compound, space group, case, method, remark, result
GeSb2Se4, "R-3m, rhombohedral", -, HSE06 + SOC, -, intrinsic Seebeck coefficient at 600 K -4 uV/K; intrinsic Seebeck coefficient at 900 K 18 uV/K
AuCoNa4O5, "Cmcm, orthorhombic", 197Au Mössbauer spectrum, r2SCAN meta-GGA, -, gold quadrupole splitting Δ 2.28 mm/s; electric field gradient Vzz at Au 20.6 ×10²¹ V/m²; asymmetry parameter of the electric field gradient at Au 0.52
Sr5Ge2N6, "C2/c, monoclinic", nitrogen interstitial, r2SCAN with HSE06 band edges, further charges may be stable, ZPL (h⁺ capture at q = 0) 1.26 eV
NdCu3Fe4O12, Im-3, at 600 K, r2SCAN+U, -, frequency at which the normalised accumulated lattice thermal conductivity for 100 nm crystallites reaches 50% 80 cm⁻¹; frequency at which the normalised accumulated lattice thermal conductivity for 100 nm crystallites reaches 90% 268 cm⁻¹